[SCAN] B2 ScAl (space group Pm-3m): average volume per atom = 19.0 Å³ per atom